Calculated properties

(110)-oriented Ge2SnTe4 surface in C2/m, 11.6-Å-thick slab by DFT-PBEsol → work function 4.7 eV
(311)-oriented CuAu3 surface in Pm-3m, 4.8-Å-thick slab by DFT-HSE06 → work function 5.0 eV
MgAuIn in F-43m, (110) surface, 4.5 Å film by DFT-PBEsol → work function 4.0 eV
LaYAg2 in Fm-3m, (110) surface, 5.2 Å film by DFT (LDA) → work function 3.2 eV
(11-20)-oriented YMg6Ca2 surface in P6/mmm, 13.6-Å-thick slab by DFT (LDA) → work function 3.7 eV
(0001)-oriented ZnLi2Si surface in P6_3/mmc, 8.1-Å-thick slab by DFT-PBEsol (remark: doubtful) → work function 2.3 eV
(100)-oriented GaZn3Pt4 surface in I4/mmm, 4.0-Å-thick slab by DFT-PBEsol → work function 4.9 eV
InPtSr, (001)-oriented slab, thickness ≈ 14 Å, indices referred to the ordered cell, Au substituted for the outermost Pt by DFT-HSE06 → work function 3.5 eV
(101)-oriented Pt2IrNb3 surface in P4/mmm, 5.5-Å-thick slab by BLYP → work function 4.0 eV
(110)-oriented RhRuZrMg surface in F-43m, 4.5-Å-thick slab by DFT-PBEsol → work function 4.2 eV
NbW2Ge2Si4 in I4mm, (110) surface, 6.9 Å film by DFT-HSE06 → work function 4.3 eV
(11-20)-oriented InY3Mg2 surface in P-3m1, 10.6-Å-thick slab by r2SCAN+SOC → work function 3.7 eV
(0001)-oriented AgPd3 surface in P6_3/mmc, 6.9-Å-thick slab by DFT-HSE06 (remark: doubtful) → work function 5.1 eV
(101)-oriented Fe2SrP2 surface in I4/mmm, 3.6-Å-thick slab by DFT-r2SCAN (remark: doubtful) → work function 4.3 eV
SnC in R-3m, (11-20) surface, 7.1 Å film by DFT-PBEsol → work function 4.1 eV
(10-10)-oriented Mo3W2Ta4 surface in P-3m1, 15.6-Å-thick slab by DFT-PBEsol → work function 4.1 eV